Simulation summary

An ultrathin sheet of ReSTe in R3m (thickness of 2 layers) was studied in DFT-LDA (remark: doubtful), where its work function φ equals 4.85 eV.
The (11-20) surface plane of CdSnAs2 in R-3m (7.9 Å thick film) was studied in rSCAN, where its work function φ equals 4.82 eV.
The (001) surface plane of B27 TiSi (5.0 Å thick film) was studied in rev-vdW-DF2, where its work function φ equals 4.50 eV.
The (100) surface plane of PdPtS2 in P2/m (21.4 Å thick film) was studied in DFT (PBE), where its work function φ equals 5.31 eV.